| formula | space group | system | method | atomic volume [Å^3/atom] |
|---|---|---|---|---|
| H$_6$Hf$_2$Ti$_3$Zr | No. 6 | -1.2% [001] uniaxial strain | SevenNet-0 (machine-learned potential) | 11.4 |
| Ti2ZrN3 | P-3m1 | - | MACE-MPA-0 (machine-learned potential) | 10.4 |